formula; system; functional; spin-up minus spin-down electron count in the atom's Voronoi cell [electrons]
monoclinic HfO2; Zr substituting for Hf neighboring Y substituting for Hf, charge 0, spin 1/2, about C1 symmetry, nucleus: Hf with 7 O at 2.05 to 2.18 Å, 2.16 Å from the atom with the most spin; PBEsol on HSE06 geometries; -0.010